{"formula": "hexagonal Hf", "sg": "#194", "case": "Ru diffusing by the vacancy mechanism, replacing hafnium, with a hafnium-site vacancy as its partner", "xc": "optB86b-vdW on r2SCAN geometries", "remark": "not checked against measurements", "migration barrier (within the (001) plane) [eV]": 0.81, "upper bound on the migration barrier (in all three dimensions) [eV]": 0.81, "top of the highest hop in which the guest moves (above the lowest guest-vacancy pair) [eV]": 0.81, "solute-vacancy binding energy (positive if they attract) [eV]": 0.14}
{"formula": "monoclinic Al8Mo3", "sg": "#12", "case": "aluminum-on-molybdenum-site plus molybdenum monovacancy pair, lattice parameter β = 101 deg", "xc": "DFT (r2SCAN)", "remark": "this method missed its lab check on diffusion in compounds; a lower path may exist; uses lower magnetic states in which it wasn't relaxed", "migration barrier (along a) [eV]": 5.65, "activation energy of diffusion, formation plus migration (along a, stoichiometric crystal at 300 °C) [eV]": 9.35, "migration barrier counted from the lowest metastable state on its path (along a) [eV]": 5.07, "migration barrier (along b) [eV]": 4.07, "activation energy of diffusion, formation plus migration (along b, stoichiometric crystal at 300 °C) [eV]": 7.77, "migration barrier counted from the lowest metastable state on its path (along b) [eV]": 3.35}
{"formula": "fluorite-type CoSi2", "case": "Zr–vacancy pair moving on the Co sublattice, path: the lowest for long-range travel", "xc": "RPBE", "remark": "not checked against measurements", "migration barrier [eV]": 2.10}
{"formula": "hcp Ru", "case": "Cu–vacancy pair moving on the Ru sublattice, path: the lowest for long-range travel", "xc": "RPBE", "migration barrier [eV]": 1.92}
{"formula": "rutile SnO2", "sg": "P42/mnm", "case": "N migration by the vacancy mechanism, path: the lowest for long-range travel along one line, on O's site, paired with a vacancy of O, charge +1", "xc": "DFT-PBEsol", "remark": "not checked against measurements", "migration barrier [eV]": 1.80}
{"formula": "α-Ti", "case": "Si–vacancy pair moving on the Ti sublattice, path: the lowest for long-range travel within one plane", "xc": "RPBE", "migration barrier [eV]": 1.04}
{"formula": "diffusion of the Si vacancy in bulk C54 TiSi2", "xc": "DFT-PBEsol", "remark": "the same calculation in r2SCAN missed its lab check", "migration barrier [eV]": 0.48}
{"formula": "hexagonal Ti3SiC2", "sg": "#194", "case": "Ru diffusing by the vacancy mechanism, replacing silicon, with a silicon-site vacancy as its partner", "xc": "optB86b-vdW on r2SCAN geometries", "remark": "not checked against measurements; a lower path may be missing; activation energies built on it missed their lab check", "migration barrier (within the (001) plane) [eV]": 0.73, "top of the highest hop in which the guest moves (above the lowest guest-vacancy pair) [eV]": 0.36}